tetragonal BaMn$_{2}$P$_{2}$ [I4/mmm] by HSE06 => computed smallest direct gap 1.22 eV
hexagonal LiBaP [P-6m2] by HSE06 => computed smallest direct gap 1.36 eV
trigonal Ba$_{2}$OBr$_{2}$ [P-3m1] by HSE06 => computed smallest direct gap 4.38 eV
rhombohedral Li$_{8}$TeO$_{6}$ [R-3] by HSE06 => computed smallest direct gap 3.72 eV
hexagonal WO$_{3}$ [P6mm] by HSE06 => computed smallest direct gap 4.22 eV; vs lab value: WO3 (P21/c): smallest direct gap 3.5 eV (direct optical gap, photoelectrochemical)
CaH6Pt [F-43m] by HSE06 => computed smallest direct gap 4.86 eV
MgZn(SeO3)2 [P21/c] by HSE06 => computed smallest direct gap 5.61 eV
orthorhombic Hf$_{5}$O$_{7}$F$_{6}$ [Pmma] by HSE06 => computed smallest direct gap 5.89 eV, computed band gap with SOC 5.77 eV, ρ$_{calc}$ 7.55 g/cm^3, signed distance to the hull of all other phases (positive above) 23 meV per atom
VZnLiO4 [R3] by HSE06 => computed smallest direct gap 5.08 eV
orthorhombic In$_{2}$Te$_{2}$S [Imm2] by HSE06 => computed smallest direct gap 1.93 eV, ρ$_{calc}$ 4.97 g/cm^3, signed distance to the hull of all other phases (positive above) 24 meV per atom
monoclinic Rb$_{2}$UO$_{2}$Cl$_{4}$ [C2/m] by HSE06 => computed smallest direct gap 4.12 eV
cubic CsSrH$_{3}$ [Pm-3m] by HSE06 => computed smallest direct gap 3.83 eV
tetragonal NaLi$_{2}$VO$_{4}$ [I-42m] by r2SCAN => computed smallest direct gap 4.31 eV
LiSrF3 [Pm-3m] by HSE06 => computed smallest direct gap 9.57 eV
orthorhombic CsPtTlP$_{2}$ [Cmcm] by HSE06 => computed smallest direct gap 1.14 eV
tetragonal CsLaF$_{4}$ [P4/mmm] by r2SCAN => computed smallest direct gap 6.68 eV
cubic RbLiBeF$_{4}$ [F-43m] by r2SCAN => computed smallest direct gap 7.25 eV
orthorhombic CaB$_{2}$C$_{6}$ [Amm2] by r2SCAN => computed smallest direct gap 0.71 eV
LaCrO3 [R-3c] by r²SCAN+U+rVV10 => computed smallest direct gap 2.97 eV; vs lab value: LaCrO3 (Pnma): band gap 3.21 eV (powder)
tetragonal Li$_{2}$CaF$_{4}$ [I4/mmm] by r2SCAN => computed smallest direct gap 7.77 eV
trigonal Nb$_{3}$SBr$_{7}$ [P3m1] by HSE06 => computed smallest direct gap 1.60 eV
orthorhombic LiSbSe$_{2}$ [Fdd2] by HSE06 => computed smallest direct gap 0.90 eV, ρ$_{calc}$ 5.03 g/cm^3, signed distance to the hull of all other phases (positive above) 2 meV per atom
A-type Y2O3 [P-3m1] by HSE06 => computed smallest direct gap 6.03 eV; vs lab value: Y2O3 (Ia-3): band gap 5.6 eV (approximate)
CdGaAsS [R3m] by HSE06 => computed smallest direct gap 1.40 eV